First-principles data

rev-vdW-DF2//r2SCAN+rVV10 run on fluorinated monoclinic HfO2(-111), with 18.3 F per nm², reaction Hf* + F* + Ga(NMe2)3(g) → Hf(NMe2)* + GaF(NMe2)2(g) at a top Hf atom (originally bonded to already come out onto the surface, 6.3 Å from its site, and has 6 F), in a rebuilt form of the surface, 1.31 nm² cell (remark: not checked against measurements; the surface has many rebuilt forms, and lower ones may exist; the surface is metastable, as it has a lower form) finished: reaction energy of the ligand's uptake = 0.21 eV
RPBE//r2SCAN+rVV10 run on HfF4(100) facet, reaction Hf(Me2amd)2* + F* + H(Me2amd)(g) → Hf(Me2amd)3* + HF(g) (Me2amd = N,N'-dimethylacetamidinate) at a top Hf atom (originally bonded to 6 F), A = 1.52 nm² per surface cell (remark: not checked against measurements; a state may be metastable) finished: reaction energy of the ligand's uptake = 1.37 eV
HSE06-D3(BJ)//r2SCAN+rVV10 run on amorphous-phase Al2O3, θ(F) = 7.2 nm⁻², reaction AlH* + F* + SiH4(g) → AlH2* + SiH3F(g) at a top Al atom (originally bonded to 2 O and 2 F), A = 1.11 nm² per surface cell (remark: not checked against measurements; a state may be metastable; one patch of a glass that a learned potential made; the surface is metastable, as it has a lower form) finished: reaction energy of the ligand's uptake = 0.95 eV
HSE06-D3(BJ)//r2SCAN+rVV10 run on fluorinated monoclinic HfO2(-111), with 18.3 F per nm², reaction HfBr* + F* + HBr(g) → HfBr2* + HF(g) at a top Hf atom (originally bonded to already come out onto the surface, 6.3 Å from its site, and has 6 F), in a rebuilt form of the surface, 1.31 nm² cell (remark: not checked against measurements; the surface has many rebuilt forms, and lower ones may exist; the surface is metastable, as it has a lower form) finished: reaction energy of the ligand's uptake = 0.12 eV
ωB97M-V//r2SCAN+rVV10 run on surface site with coordination number 5 on α-AlF3(01-12), reaction Al* + F* + Hacac(g) → Al(acac)* + HF(g) at a top Al atom (originally bonded to 5 F), A = 1.92 nm² per surface cell (remark: not checked against measurements) finished: reaction energy of the ligand's uptake = -1.32 eV
ωB97M-V//r2SCAN+rVV10 run on amorphous ZrF4 model, reaction Zr(CH3)* + F* + Al(CH3)3(g) → Zr(CH3)2* + AlF(CH3)2(g) at a top Zr atom (originally bonded to 6 F), A = 1.39 nm² per surface cell (remark: not checked against measurements; one site of one small amorphous model) finished: reaction energy of the ligand's uptake = 0.24 eV
ωB97M-V//r2SCAN+rVV10 run on HfF4(100), reaction Hf* + F* + Hhfac(g) → Hf(hfac)* + HF(g) at a top Hf atom (originally bonded to 6 F), 1.52 nm² cell (remark: not checked against measurements) finished: reaction energy of the ligand's uptake = -0.87 eV
rev-vdW-DF2//r2SCAN+rVV10 run on fluorinated (111) facet of bixbyite In2O3 carrying 3.4 F per square nanometre, reaction InH* + F* + H2(g) → InH2* + HF(g) at a top In atom (originally bonded to 3 O and 3 F), A = 1.78 nm² per surface cell (remark: not checked against measurements; a state may be metastable) finished: reaction energy of the ligand's uptake = 1.47 eV